[r2SCAN] FeY2B10 [Pbam, No. 55]: field gradient Vzz (Y) = 3.50 ×10²¹ V/m², field gradient's asymmetry (Y) = 0.47, field gradient Vzz (Fe) = -0.85 ×10²¹ V/m², field gradient's asymmetry (Fe) = 0.83
[HSE06] Ru2TbCP [Cmcm, No. 63] (remark: 4f levels left out): theoretical band gap = 0.0 eV
[r2SCAN] Zn5Ir2RhMg2 [P4/mbm, No. 127]: plasma frequency = 3.77 eV, rms Fermi velocity = 4.91 ×10⁵ m/s, resistivity times mean free path = 18.7 ×10⁻¹⁶ Ω m², lowest plasma frequency = 2.79 eV, highest plasma frequency = 5.20 eV, resistivity times mean free path along best axis = 11.1 ×10⁻¹⁶ Ω m²
[r2SCAN] CsTlHfF6 [P312]: field gradient Vzz (Cs) = 2.35 ×10²¹ V/m², field gradient's asymmetry (Cs) = 0.00, quadrupole coupling size (Cs) = 0.195 MHz, highest NQR line (Cs) = 0.042 MHz, field gradient Vzz (Tl) = 9.00 ×10²¹ V/m², field gradient's asymmetry (Tl) = 0.00